B1WC run on InAl₄N₂P₃ (R3m, No. 160), +1% biaxial strain in the (0001) plane finished: computed energy band gap = 0.73 eV
RS-DDH run on CsScTe2 (P63/mmc), on the lattice of RbScTe2 finished: computed energy band gap = 1.48 eV